Computed values

crystal, space group, case, theory, result
Ba₂Sb, #14, -, r²SCAN+rVV10, formation energy -1.07 eV per atom
HfSc₂Si₃O₁₁, #201, -, r²SCAN, bulk modulus K 227 GPa
SiTeSe, P-1, -, r²SCAN+rVV10, calculated density 4.24 g/cm^3; energy relative to competing phases -1 meV per atom; atomisation energy per atom 3.64 eV per atom
CuAl3O6, Ia-3, -, r²SCAN, calculated density 4.43 g/cm^3; energy relative to competing phases 71 meV per atom; atomisation energy per atom 5.74 eV per atom
Pd₇B₃(303̄1) surface, #186, -, r²SCAN, E_surf 1.69 J/m2
IrCu₃O₅, #194, -, r²SCAN, calculated density 6.81 g/cm^3; energy relative to competing phases 329 meV per atom; atomisation energy per atom 4.17 eV per atom; density of states at the Fermi energy 0.86 per eV per atom
Mn₈Nb₃Zr(102) surface, #115, -, r²SCAN, E_surf 2.27 J/m2
TcOs₃In₄O₁₄, #166, -, r²SCAN, maximum on-site magnetic moment 1.70 μ_B; net magnetization 0.05 T; energy advantage of parallel spin alignment over the best alternative arrangement -32 meV per magnetic atom
Ga₂InHf, #25, NSP calculation, r²SCAN, formation energy -0.36 eV per atom
Sr3Mo2Al3, Cmcm, -, r²SCAN, formation energy -0.17 eV per atom
chalcopyrite MgGeSb₂, -, -, r²SCAN+rVV10, formation energy -0.11 eV per atom
SrBa₄O₅, #87, -, HSE06, calculated direct gap E_g^dir 3.49 eV
Ta2AsTe2, R-3m, -, "a search for other structures (PBEsol, from learned potentials' guesses)", energy above this phase of the most stable alternative polymorph from a structure search -105 meV per atom
Co₂GeTe₅, #58, NSP calculation, r²SCAN+rVV10, calculated density 7.25 g/cm^3; atomisation energy per atom 3.31 eV per atom; density of states at the Fermi energy 0.654 per eV per atom
Au₂BaO₂(103) surface, #141, -, r²SCAN, E_surf 0.59 J/m2
SnPdCo, #129, -, r²SCAN, maximum on-site magnetic moment 1.79 μ_B; net magnetization 0.00 T; magnitude of the spin polarization at the Fermi level 0.00 %; energy advantage of parallel spin alignment over the best alternative arrangement -14 meV per magnetic atom
SnGd₂O₅, #12, -, r²SCAN+rVV10, net magnetization 0.00 μB/atom
RuFe₃Ca₂Ge₄(1̄12) surface, #1, -, r²SCAN, E_surf 1.13 J/m2
Fe₃O₃(OH)₃·H₂O, #19, -, r²SCAN+U+rVV10, calculated density 3.90 g/cm^3; energy relative to competing phases 18 meV per atom
RhMnGdSrO₆, #4, -, r²SCAN+U, G 84 GPa; Young's modulus of elasticity 217 GPa
VCa₂O₄, #64, -, r²SCAN+U, cell volume per atom 11.9 Å³/atom
ReNBr, Pmmn, -, r²SCAN+rVV10, calculated density 8.92 g/cm^3; energy relative to competing phases 253 meV per atom; atomisation energy per atom 4.76 eV per atom; density of states at the Fermi energy 0.47 per eV per atom
Ga2TiO4Se, P1, -, r²SCAN+U+rVV10, cell volume per atom 13.7 Å³/atom
Cu₃AsP, #164, -, r²SCAN+rVV10, cell volume per atom 15.3 Å³/atom